orthorhombic calcium zirconate; vdW-DF2 (remark: doubtful: it includes the strain energy of another functional's geometry); formation enthalpy: -3.7 eV atom⁻¹; vs experiment: formation enthalpy -1765.2 kJ/mol (298 K)
Nb2V3Al (#194); PBEsol; formation enthalpy: -0.1 eV atom⁻¹
HfVO4 (#26); PBEsol; formation enthalpy: -2.8 eV atom⁻¹
CaSc4Zn5 (#123), (110) surface plane, film 9.5 angstroms in thickness; LDA; WF: 3.7 eV
CaIn2SnBi2 (#26); r2SCAN; bulk modulus K: 34 GPa
Nb4AgAu3In4 (#44); PBEsol; density of states within about 0.4 eV of the Fermi energy: 0.905 states/eV per atom; NbAuIn–NbAgIn mixing energy (P63/mmc endmembers as reference): -0.316 meV per atom
CoAu5 (#123); HSE12s; magnetization M: 0.4 μB per atom
tellurium trioxide (#12), ultrathin sheet, 3-layer; N12-SX; electron band mass: 0.44 m₀
VPdTe4, ultrathin sheet; HISS (remark: doubtful: this k-mesh is coarse for a metal); WF: 4.8 eV
AgCuAl2Te4 (#121); r2SCAN; harmonic average of the effective mass of holes over crystal directions: 0.289 m₀
Zn3Ga2Sn3N8 (P-4), C substituting for N (next to 1 Ga, 2 Sn and 1 Zn), 6.25% C; LDA; calculated largest gap near E_F: 0.591 eV; calculated E_LUMO − E_HOMO: 0.000 eV
Zr2RhAu6 (#12), (001) surface plane, film 12.5 angstroms in thickness; PBEsol; WF: 4.7 eV
ZrNiCuSi2 (#119), Zr-site Nb (NbZr), sublattice concentration 1/5; HSE06; density of states within about 0.4 eV of the Fermi energy: 0.218 states/eV per atom
Cu2HgSnSSe3 (#8), Sn-site Ga (GaSn), sublattice concentration 1/4; r2SCAN; unit-cell parameter a: 8.119 Å; b: 8.141 Å; lattice parameter c: 6.951 Å; average distance from the dopant site to its 4 nearest neighbors: 2.402 Å; change in cell volume per atom: -1.767 %
CrPtPd6 (P4/mmm), Au substituting for Pt, 1 in 4; HSE06 (remark: doubtful); net spin magnetisation per cell: 8.166 μB
strontium orthostannate (#138), Sn-site Hf (HfSn), sublattice concentration 1/4; r2SCAN+D3(BJ)-ATM; substitution energy: -5.6 eV